DFT results

Task: estimate the DD-PBE0 + transition-state theory with r2SCAN prefactors result for hydrogen interstitial (H_i) in low-density amorphous InGaZnO₄, density 5.24 g/cc (number of atoms: 168, sample index: 5) (remark: a learned potential made the glass; the activation energy is too high, to judge by measurements).
Answer: log10 of the defect's diffusivity in cm²/s (charge +1, at 100 °C) -16.9, log10 of the defect's diffusivity in cm²/s (charge +1, at 200 °C) -13.6, log10 of the defect's diffusivity in cm²/s (charge +1, at 300 °C) -11.6 and log10 of the defect's diffusivity in cm²/s (charge +1, at 400 °C) -10.1